Simulation summary

Formula	Case	Method	Remark	Initial-state contribution to the Zn 1s binding energy shift from the average over Zn atoms in the defect-free film [eV]	Defect-induced initial-state shift in the Zn 1s binding energy of the same atom [eV]
amorphous In-Ga-Zn-O (In:Ga:Zn = 1:3:6)	Zn atom (neighbours O at 1.91, 1.98, 2.01 and 2.04 Å; nearest metal Ga at 2.87 Å; 2.41 Å from the defect) at interstitial H (charge +1; as a hydroxyl; nearest metals Zn at 2.4 Å, Zn at 2.4 Å, Zn at 2.5 Å, In at 2.8 Å and Ga at 2.8 Å)	r2SCAN	not checked against measurements; a learned potential made the glass; includes a lasting rearrangement of the glass; without the cell's charged background, about 0.2 eV higher per unit of positive charge; with the core hole its sign may differ	0.19	0.42